crystal	space group	system	functional	remark	result
tetragonal BaMgZrSe4	#125	+0.8% isotropic strain within the (001) plane	hybrid DFT (HSE06)	-	theoretical bandgap energy 3.37 eV
Mg4PtZnGe2	P-6m2	-	PET-OMat-S (machine-learned potential)	-	enthalpy of formation -0.26 eV/atom
tetragonal Zr2NbPd	#123	-	MACE-MPA-0 (machine-learned potential)	-	minimum optical phonon frequency ω_min at the Γ point (imaginary modes negative) 105.4 cm-1
monoclinic Cd2Si2Bi3Sb	#5	-	SevenNet-l3i5 (machine-learned potential)	-	G_H 6.71 GPa; isotropic Young's modulus in the Voigt–Reuss–Hill (VRH) scheme 18.87 GPa; Poisson's ratio (Voigt–Reuss–Hill average) 0.407; polycrystalline longitudinal elastic wave velocity v_l 2.623 km/s; polycrystalline transverse sound velocity 1.040 km/s; θ_D from elastic constants 107.8 K
tetragonal ZnCdSn2Sb4	#82	-	hybrid DFT (HSE06)	doubtful: the gap is so narrow that the bands may be inverted	electron effective mass m* 0.02 m_0
trigonal PNO	#145	-	r2SCAN+D3(BJ)	-	theoretical direct gap E_g,dir 6.402 eV
orthorhombic YCuAg3Zn2	#42	-	r2SCAN+rVV10	-	average DOS within approximately ±0.4 eV of the Fermi level 0.410 states/eV per atom; mixing energy relative to YCu4Zn2 and YAg4Zn2 in the I4/mmm structure 17.07 meV/atom
NiIn2SnBi	P3m1	-	revTPSS	-	theoretical bandgap energy 0.00 eV
cubic ScLaZnIn	#216	-	AM05	-	theoretical bandgap energy 0.00 eV
cubic CaZrO3	Pm-3m	-	DFT-LDA	-	minimum optical phonon frequency ω_min at the Γ point (imaginary modes negative) -192.0 cm-1
tetragonal BeCuAgSiS4	#82	-	r2SCAN+D3(BJ)	-	enthalpy of formation -0.69 eV/atom
RhAlCl6	C2	-	r2SCAN+D3(BJ)	-	minimum optical phonon frequency ω_min at the Γ point (imaginary modes negative) 122.8 cm-1
cubic NaScRuH6	#216	-	evGW0@r2SCAN	-	theoretical bandgap energy 3.98 eV
1T-HfS2	P-3m1	-	r2SCAN+D3(BJ)	-	average volume per atom 22.2 Å^3/atom
orthorhombic HfMoGe	#62	uniaxially strained by +1.5% along [010]	HISS	-	theoretical bandgap energy 0.00 eV
trigonal HfPtS4	#164	+1% isotropic strain within the (0001) plane	r2SCAN+D3(BJ)	-	minimum optical phonon frequency ω_min at the Γ point (imaginary modes negative) 27.27 cm-1